DFT results

* the aqueous cleavage of the Si-O bond of SiF3-OSi(NH2)3 (a cluster model of silicon oxynitride) by water (helped by H3PO4), 3 further explicit waters, etchant at 1 mol/L, associative path: LC-ωPBE-D3(BJ)/SMD//B3LYP-D4 (remark: this method missed its lab check) Gibbs energy of the reactant complex relative to the separated reactants (25 °C) 1.8 kJ/mol, Gibbs energy of the first intermediate relative to the separated reactants (adduct, 25 °C) -17.3 kJ/mol, Gibbs energy of the second transition state relative to the separated reactants (Si-O forms, 25 °C) -2.3 kJ/mol, Gibbs energy of the second intermediate relative to the separated reactants (adduct, 25 °C) -34.0 kJ/mol, Gibbs energy of the third intermediate relative to the separated reactants (adduct, 25 °C) -34.4 kJ/mol, Gibbs energy of the fourth intermediate relative to the separated reactants (adduct, 25 °C) -9.4 kJ/mol
* the aqueous oxidation of the Si-H bond of Si(GeH3)(SiH3)(OH)-H (a cluster model of SiGe) by peracetic acid, 3 further explicit waters, etchant at 1 mol/L, multistep oxidation: ωB97M-V/C-PCM//B3LYP-D4 (remark: this method missed its lab check) Gibbs energy of the reactant complex relative to the separated reactants (25 °C) 24.9 kJ/mol, Gibbs energy of the first intermediate relative to the separated reactants (adduct, 25 °C) 84.1 kJ/mol, Gibbs energy of the second intermediate relative to the separated reactants (adduct, 25 °C) 29.7 kJ/mol, Gibbs energy of the third transition state relative to the separated reactants (H-O forms, Si-H breaks, O-O breaks and 3 H transfers, 25 °C) 111.7 kJ/mol, Gibbs energy of the product complex relative to the separated reactants (25 °C) -421.3 kJ/mol
* breaking of the W-O bond in a cluster model of WO₃, WO₂(OH)-OWO₂OH, on reaction with H₂SO₄ in the aqueous phase, explicit solvation by 3 extra waters, 1 molar etchant in preassociated form, bond from metal to entering group formed first: LC-ωPBE-D3(BJ)/SMD//B3LYP-D4 (remark: this method missed its lab check; includes the metal's uptake of water; the metal may hold too few waters; forms with a further bridge, which can be much lower, were left out) Gibbs energy of the reactant complex relative to the separated reactants (25 °C) -6.4 kJ/mol, Gibbs energy of the first transition state relative to the separated reactants (W-O forms, 25 °C) 5.7 kJ/mol, Gibbs energy of the first intermediate relative to the separated reactants (with the bond whole and a new group other than water on the metal, 25 °C) -29.2 kJ/mol, Gibbs energy of the second transition state relative to the separated reactants (W-O forms, 25 °C) -6.0 kJ/mol, Gibbs energy of the second intermediate relative to the separated reactants (with the bond whole and a new group other than water on the metal, 25 °C) -15.9 kJ/mol, Gibbs energy of the third transition state relative to the separated reactants (W-O breaks, 25 °C) 20.6 kJ/mol
* cleavage of the Si–O bond in Si(OH)₃-OH by aqueous H₂SO₄, 3 extra explicit H2O, [preassociated etchant] = 1 M, associative mechanism: ωB97M-V/C-PCM//B3LYP-D4 (remark: this method missed its lab check) Gibbs energy of the reactant complex relative to the separated reactants (25 °C) 8.0 kJ/mol, Gibbs energy of the first transition state relative to the separated reactants (Si-O forms and 2 H transfers, 25 °C) 39.7 kJ/mol, Gibbs energy of the first intermediate relative to the separated reactants (adduct, 25 °C) 43.8 kJ/mol, Gibbs energy of the second intermediate relative to the separated reactants (adduct, 25 °C) 45.6 kJ/mol, Gibbs energy of the second transition state relative to the separated reactants (Si-O breaks, 25 °C) 41.7 kJ/mol, Gibbs energy of the product complex relative to the separated reactants (25 °C) 15.6 kJ/mol
* splitting of the silicon–hydrogen bond of Si(GeH₃)(OH)₂–H (a cluster mimicking SiGe) by the HF₂⁻ anion in water, 1 M etchant, 3 more waters treated explicitly, associative channel: PBE0-D3(BJ)/SMD//B3LYP-D4 (remark: this method missed its lab check) Gibbs energy of the reactant complex relative to the separated reactants (25 °C) 8.6 kJ/mol, Gibbs energy of the first transition state relative to the separated reactants (Si-F forms and 2 H transfers, 25 °C) 54.0 kJ/mol, Gibbs energy of the intermediate relative to the separated reactants (adduct, 25 °C) 27.6 kJ/mol, Gibbs energy of the second transition state relative to the separated reactants (Si-H breaks and H transfer, 25 °C) 50.7 kJ/mol, Gibbs energy of the product complex relative to the separated reactants (25 °C) -77.6 kJ/mol
* aqueous Si–N bond cleavage by HF at a SiF-NH corner site of the Si₄(NH)₆ cage model of silicon nitride (other corners H-terminated), 1 M etchant, 3 more waters treated explicitly, associative channel: PBE0-D3(BJ)/SMD//B3LYP-D4 (remark: this method missed its lab check) Gibbs energy of the reactant complex relative to the separated reactants (25 °C) 10.6 kJ/mol, Gibbs energy of the first transition state relative to the separated reactants (Si-F forms, 25 °C) 36.5 kJ/mol, Gibbs energy of the first intermediate relative to the separated reactants (adduct, 25 °C) -48.5 kJ/mol, Gibbs energy of the second intermediate relative to the separated reactants (adduct, 25 °C) -44.1 kJ/mol, Gibbs energy of the product complex relative to the separated reactants (25 °C) -113.7 kJ/mol
* aqueous-phase reaction of F⁻ with Si(OH)₃-SiH₃ (Si cluster model) that breaks the Si-Si bond, 1 further explicit water, etchant at 1 mol/L, associative path: LC-ωPBE-D3(BJ)/SMD//B3LYP-D4 (remark: this method missed its lab check; with so few waters the separated reactants lie too high, so the etchant seems too reactive) Gibbs energy of the reactant complex relative to the separated reactants (25 °C) -11.0 kJ/mol, Gibbs energy of the first transition state relative to the separated reactants (Si-F forms, 25 °C) 11.6 kJ/mol, Gibbs energy of the intermediate relative to the separated reactants (adduct, 25 °C) -5.2 kJ/mol, Gibbs energy of the second transition state relative to the separated reactants (Si-Si breaks and H transfer, 25 °C) 20.6 kJ/mol, Gibbs energy of the product complex relative to the separated reactants (25 °C) -99.7 kJ/mol
* aqueous HO₂⁻ etch step that breaks the Ge-O bond of the GeO₂ model cluster Ge(OH)₃-OGe(OH)₃ but not the etchant's O-O bond, 1 M etchant, 3 more waters treated explicitly, associative channel: ωB97M-V/SMD//B3LYP-D4 (remark: this method missed its lab check) Gibbs energy of the reactant complex relative to the separated reactants (25 °C) -17.5 kJ/mol, Gibbs energy of the first transition state relative to the separated reactants (Ge-O forms and H transfer, 25 °C) -0.8 kJ/mol, Gibbs energy of the intermediate relative to the separated reactants (adduct, 25 °C) -32.9 kJ/mol, Gibbs energy of the second transition state relative to the separated reactants (Ge-O breaks, 25 °C) 13.2 kJ/mol, Gibbs energy of the product complex relative to the separated reactants (25 °C) -27.6 kJ/mol
* the aqueous cleavage of the Ga-O bond of Ga(OH)F(H2O)-OGa(OH)2(H2O) (a cluster model of Ga2O3) by acid hydrolysis with H3O⁺, 3 further explicit waters, etchant at 1 mol/L, hydrolysis: LC-ωPBE-D3(BJ)/SMD//B3LYP-D4 (remark: this method missed its lab check; includes the metal's uptake of water; the metal may hold too few waters; forms with a further bridge, which can be much lower, were left out) Gibbs energy of the reactant complex relative to the separated reactants (25 °C) -3.9 kJ/mol, Gibbs energy of the transition state relative to the separated reactants (Ga-O breaks, 25 °C) 32.0 kJ/mol, Gibbs energy of the product complex relative to the separated reactants (25 °C) -0.9 kJ/mol
* attack of H₂O₂ on the oxidized niobium nitride surface model NbO(OH)₂-NHNbO(OH)₂ in water that cleaves Nb–N and leaves O–O intact, microsolvated by 3 extra waters, 1 mol/L etchant, metal binds the entering ligand first: ωB97M-V/SMD//B3LYP-D4 (remark: this method missed its lab check; includes the metal's uptake of water; the metal may hold too few waters; forms with a further bridge, which can be much lower, were left out) Gibbs energy of the reactant complex relative to the separated reactants (25 °C) -50.4 kJ/mol, Gibbs energy of the first transition state relative to the separated reactants (Nb-O forms, 25 °C) -47.2 kJ/mol, Gibbs energy of the first intermediate relative to the separated reactants (with the bond whole and a new group other than water on the metal, 25 °C) -58.7 kJ/mol, Gibbs energy of the second intermediate relative to the separated reactants (with the bond whole and a new group other than water on the metal, 25 °C) -39.6 kJ/mol, Gibbs energy of the product complex relative to the separated reactants (25 °C) -139.8 kJ/mol
* the aqueous cleavage of the Si-N bond of SiF-NH at a corner of the cage Si4(NH)6, whose other corners bear H (a cluster model of silicon nitride) by OH⁻, 3 further explicit waters, etchant at 1 mol/L, associative path: ωB97M-V/SMD//B3LYP-D4 (remark: this method missed its lab check) Gibbs energy of the reactant complex relative to the separated reactants (25 °C) 32.6 kJ/mol, Gibbs energy of the first transition state relative to the separated reactants (Si-O forms, 25 °C) 51.0 kJ/mol, Gibbs energy of the first intermediate relative to the separated reactants (adduct, 25 °C) -12.7 kJ/mol, Gibbs energy of the second transition state relative to the separated reactants (H transfer, 25 °C) 5.4 kJ/mol, Gibbs energy of the second intermediate relative to the separated reactants (adduct, 25 °C) -6.8 kJ/mol, Gibbs energy of the third transition state relative to the separated reactants (Si-N breaks, 25 °C) -4.9 kJ/mol
* aqueous oxidation of the Ge-Si bond of GeH2(SiH3)-SiH3 (a cluster model of SiGe) by peracetic acid with HF, concerted oxidation pathway, 3 extra explicit waters, 1 mol L⁻¹ pre-associated etchant: ωB97M-V/SMD//B3LYP-D4 (remark: this method missed its lab check) Gibbs energy of the reactant complex relative to the separated reactants (25 °C) 24.5 kJ/mol, Gibbs energy of the transition state relative to the separated reactants (Ge-O forms, Si-O forms, Ge-Si breaks, O-O breaks and 2 H transfers, 25 °C) 111.1 kJ/mol, Gibbs energy of the product complex relative to the separated reactants (25 °C) -403.4 kJ/mol